{"compound": "HfTiS₄", "space_group": "C2/m, no. 12", "method": "r²SCAN+rVV10", "E_coh (SOC) [eV atom⁻¹]": 5.55}
{"compound": "Ca₂LaTaO₆", "space_group": "R-3, no. 148", "method": "DFT-r2SCAN", "E_coh (SOC) [eV atom⁻¹]": 6.61}
{"compound": "Rb₃LiOsO₄", "space_group": "C2/c, no. 15", "method": "DFT-r2SCAN", "E_coh (SOC) [eV atom⁻¹]": 4.10}
{"compound": "YTa₃O₉", "space_group": "P2₁/m, no. 11", "method": "DFT-r2SCAN", "E_coh (SOC) [eV atom⁻¹]": 7.32}
{"compound": "YIrH₆", "space_group": "R-3m, no. 166", "method": "DFT-r2SCAN", "E_coh (SOC) [eV atom⁻¹]": 3.59}
{"compound": "Rb₂TiOs₃O₁₂", "space_group": "C2, no. 5", "method": "DFT-r2SCAN", "E_coh (SOC) [eV atom⁻¹]": 5.20}
{"compound": "copper(II) tantalate (CuTa₂O₆)", "space_group": "P-1, no. 2", "method": "DFT-r2SCAN", "E_coh (SOC) [eV atom⁻¹]": 6.51}
{"compound": "LiTaSiO₅", "space_group": "P2₁/c, no. 14", "method": "DFT-r2SCAN", "E_coh (SOC) [eV atom⁻¹]": 6.48}
{"compound": "KPtO₂", "space_group": "Cmcm, no. 63", "method": "DFT-r2SCAN", "E_coh (SOC) [eV atom⁻¹]": 3.99}
{"compound": "KLiWO₄·H₂O", "space_group": "Pbca, no. 61", "method": "DFT-r2SCAN", "E_coh (SOC) [eV atom⁻¹]": 4.89}
{"compound": "K2NaIrO6", "space_group": "Fm-3m", "method": "DFT-r2SCAN", "E_coh (SOC) [eV atom⁻¹]": 3.75}
{"compound": "LiMnOsO₆", "space_group": "C2, no. 5", "method": "DFT-r2SCAN", "E_coh (SOC) [eV atom⁻¹]": 4.78}